First-principles data

Sr5AgZn4 (space group #123) / hybrid DFT (HSE06) (remark: doubtful: it includes the strain energy of another functional's geometry) / formation energy -0.1 eV/atom